crystal & symmetry & system & method & result \\
\hline
WPt3 & Pmmn & neutral W-on-Pt antisite (site 2 of 2), 32-atom cell & r2SCAN meta-GGA & average outward displacement of the defect's nearest neighbors -0.019 Å; displacement d$_{max}$ of the most displaced host atom 0.065 Å \\
Pb$_{4}$Cd$_{2}$SnTe$_{7}$ & Cm & neutral Te vacancy ($\mathrm{V_{Te}}$) (site 7 of 7), 42-atom simulation cell & r2SCAN meta-GGA & average outward displacement of the defect's nearest neighbors -0.144 Å; displacement d$_{max}$ of the most displaced host atom 0.413 Å \\
Li$_{2}$MnTeO$_{6}$ & C2 & neutral O vacancy ($\mathrm{V_{O}}$) (site 2 of 3), 30-atom simulation cell & r2SCAN meta-GGA & average outward displacement of the defect's nearest neighbors 0.265 Å \\
RhPtAl$_{2}$ & Cmmm & neutral Pt vacancy ($\mathrm{V_{Pt}}$), 32-atom simulation cell & r2SCAN meta-GGA & average outward displacement of the defect's nearest neighbors -0.056 Å; displacement d$_{max}$ of the most displaced host atom 0.096 Å \\
Ca$_{3}$LaSn$_{12}$ & P4/mmm & neutral Sn vacancy ($\mathrm{V_{Sn}}$) (site 3 of 5), 32-atom simulation cell & r2SCAN meta-GGA & average outward displacement of the defect's nearest neighbors -0.045 Å; displacement d$_{max}$ of the most displaced host atom 0.227 Å \\
Y$_{2}$H$_{2}$ClI$_{3}$ & P3m1 & neutral I-on-Cl antisite defect ($\mathrm{I_{Cl}}$), 32-atom simulation cell & r2SCAN+D3(BJ) & average outward displacement of the defect's nearest neighbors 0.063 Å; displacement d$_{max}$ of the most displaced host atom 0.106 Å \\
Ga5P3As2 & Imm2 & neutral P vacancy (site 2 of 2), 50-atom cell & r2SCAN meta-GGA & average outward displacement of the defect's nearest neighbors -0.126 Å; displacement d$_{max}$ of the most displaced host atom 0.496 Å \\
Ti$_{3}$HfCN$_{3}$ & Pm$\bar{3}$m & neutral N vacancy ($\mathrm{V_{N}}$), 32-atom simulation cell & r2SCAN meta-GGA & average outward displacement of the defect's nearest neighbors 0.080 Å; displacement d$_{max}$ of the most displaced host atom 0.107 Å \\
In$_{5}$GaPSb$_{5}$ & Cm & neutral Sb vacancy ($\mathrm{V_{Sb}}$) (site 2 of 5), 36-atom simulation cell & r2SCAN meta-GGA & average outward displacement of the defect's nearest neighbors -0.199 Å; displacement d$_{max}$ of the most displaced host atom 0.713 Å \\
HgZn$_{3}$SeTe$_{3}$ & Amm2 & neutral Zn vacancy ($\mathrm{V_{Zn}}$) (next to 1 Se and 3 Te), 32-atom simulation cell & r2SCAN meta-GGA & average outward displacement of the defect's nearest neighbors -0.120 Å; displacement d$_{max}$ of the most displaced host atom 0.354 Å \\
Sn$_{3}$Ge$_{11}$ & R3m & neutral Ge vacancy ($\mathrm{V_{Ge}}$) (site 7 of 11), 42-atom simulation cell & r2SCAN meta-GGA & average outward displacement of the defect's nearest neighbors -0.440 Å; displacement d$_{max}$ of the most displaced host atom 0.444 Å \\
Mg$_{2}$Ni$_{3}$B & R$\bar{3}$m & neutral Ni-on-Mg antisite defect ($\mathrm{Ni_{Mg}}$), 24-atom simulation cell & r2SCAN meta-GGA & average outward displacement of the defect's nearest neighbors -0.052 Å; displacement d$_{max}$ of the most displaced host atom 0.105 Å \\